First-principles data

1. amorphous indium gallium zinc oxide with an atomic ratio of In:Ga:Zn = 5:1:3, In atom (bonded to 5 O; to 6 O without the defect; 3.72 Å from the defect) at interstitial H (charge -1; as a hydroxyl; nearest metals Zn at 2.3 Å, In at 2.6 Å, Ga at 2.8 Å, In at 2.9 Å and Zn at 3.0 Å): HSE06 on r2SCAN geometries (remark: such values missed their lab check, which had only other elements; a learned potential made the glass; it may ionize in a larger cell; metals trap two of the electrons, and in HSE06 such forms are almost never as stable as charge +1) ¹¹⁵In C_Q -295 MHz